Simulation summary

According to PBEsol on rescaled r²SCAN geometries, a free-standing 0.64 nm thick (110) film of IrAl [#221] (3 layers of atoms, upper face decorated with ordered chlorine adatoms at an areal density of 7.9 nm⁻²) (remark: this method missed its lab check on elements' work functions) has a work function (mean of the top and bottom faces) of 5.17 eV.
At the r²SCAN+rVV10 level, one Mg atom on free-standing monolayer graphene with a single-hexagon pore of six missing atoms (adsorbed state, 66-atom supercell of the sheet) shows a work function (on the atom's side) of 4.33 eV.
According to r²SCAN+rVV10, an Re atom adsorbed on free-standing defective graphene with a tetravacancy, one C and its first-neighbour shell being absent (adsorbed state, 68-atom supercell of the sheet) has a work function (on the atom's side) of 4.56 eV.
At the r²SCAN+rVV10 level, pseudomorphic molybdenum on a single layer of MoS2 (overlayer coverage Θ = 1 monolayer) shows a work function of 4.41 eV, a shortest distance from the first layer to substrate S of 2.31 Å, a Bader charge per atom of the first layer of 0.55 e, a magnitude of the top layer's Hirshfeld spin moment per atom of 0.00 μB and a top layer's d-band centre relative to the Fermi level of -0.40 eV.
At the RPBE on rescaled r²SCAN geometries level, a free-standing 1.32 nm thick (111) film of Rh [Fm-3m] (6 atomic layers) (remark: this method missed its lab check on elements' work functions) shows a work function of 4.96 eV.
According to rev-vdW-DF2, H-covered RhAl(110) surface with Al/Rh termination (atomic H adlayer) (slab cell with a surface area of 1.01 nm²) has a work function (1.0 per nm²) of 5.06 eV, a mean Bader charge per adsorbate (1.0 per nm²) of -0.34 e, a work function (4.0 per nm²) of 5.10 eV, a mean Bader charge per adsorbate (4.0 per nm²) of -0.35 e, a work function (5.9 per nm²) of 5.00 eV and a mean Bader charge per adsorbate (5.9 per nm²) of -0.34 e.
According to r²SCAN+rVV10, one Cd atom on free-standing graphene with a four-atom hole (one C and its three neighbours) whose 6 rim atoms each carry one H (where it lands, in a periodic sheet of 74 atoms) has a work function (on the atom's side) of 4.30 eV.
At the RPBE//r²SCAN+rVV10 level, initially bare CoSi2(111), ending in a Si-Co-Si trilayer, after adsorbing 3.6 F per nm² (1.10 nm² slab cell) shows a work function of 5.62 eV and a change in work function from the unmodified surface of 0.57 eV.
According to r²SCAN, a free-standing 2.26 nm thick (110) film of copper dialuminide (CuAl2) [#140] (21 atomic layers, symmetric Al termination, as-cut d12 = 1.35 Å to the subsurface Al layer) (remark: this method missed its lab check on elements' work functions) has a work function of 4.49 eV.
According to r²SCAN+rVV10, Au grown pseudomorphically on Ta(110) (3 atomic layers) has a work function of 5.24 eV, a shortest distance from the first layer to substrate Ta of 2.79 Å, a Bader charge per atom of the first layer of -0.43 e, a magnitude of the top layer's Hirshfeld spin moment per atom of 0.00 μB and a top layer's d-band centre relative to the Fermi level of -3.50 eV.
At the rev-vdW-DF2 level, Ru(10-15) slab with a CH adsorbate layer (slab cell with a surface area of 1.35 nm²) shows a work function (0.7 per nm²) of 4.82 eV, a mean Bader charge per adsorbate (0.7 per nm²) of -0.59 e, a work function (3.0 per nm²) of 4.61 eV, a mean Bader charge per adsorbate (3.0 per nm²) of -0.59 e, a work function (5.9 per nm²) of 4.43 eV and a mean Bader charge per adsorbate (5.9 per nm²) of -0.57 e.
At the r²SCAN+rVV10 level, an inhibitor layer of 1,3-diisopropylimidazol-2-ylidene (bound by IiPr → C9H15N2* + ½ H2) on clean W(110) surface (supercell area 1.48 nm², surface density 0.7 molecules per nm²) shows a work function of 3.70 eV.